- CrP2 (chromium diphosphide) [P-6m2, #187]: DFT-HSE06 (remark: doubtful) calculated smallest direct gap 0.588 eV
- CuNiCaSi2 [I-4m2, #119]: DFT-r2SCAN volume 15.6 Å³/atom
- AuC2N3 [Cmcm, #63], (001) plane strained biaxially by -2.4%: r2SCAN+D3(BJ) volume 13.1 Å³/atom
- In2LaKI6 [R3, #146]: DFT-PBEsol (remark: doubtful) mean electron effective mass 7.97 m_e
- Bi2PbSrLi2 [P-3m1, #164]: HSE06+BSE median energy of the optical transitions 1.536 eV
- AlRhPt2 [P4/mmm, #123]: DFT-PBEsol lowest optical phonon at the zone centre (negative if imaginary) 98.70 cm⁻¹
- In5PAs4 [I-4m2, #119], (001) plane strained biaxially by -1.2%: SOGGA11 (remark: without LO-TO splitting) highest zone-center phonon frequency 298 cm-1
- SnIn2AgAu2 [P-4m2, #115], (001) plane strained biaxially by -0.75%: DFT-HSE06 lowest optical phonon at the zone centre (negative if imaginary) 40.09 cm⁻¹
- Mo5Ta3 [Amm2, #38]: DFT-HSE06 calculated band gap 0.00 eV
- Mo2MnVPt4 [Cmmm]: SevenNet-l3i5 (machine-learned potential) volume 14.9 Å³/atom
- Ag3Ni2 [R-3m, #166]: HISS (remark: doubtful) largest spin moment on one atom 1.220 μB
- IrRuHfY [I4/mmm, #139]: HSEsol calculated band gap 0.00 eV